With r2SCAN meta-GGA, we obtain for Sc3MgGeN5 in Pm a formation energy of -1.34 eV per atom.

With r2SCAN+rVV10, we obtain for CuNiFeKrS4 in C2/m a formation energy of -0.37 eV per atom.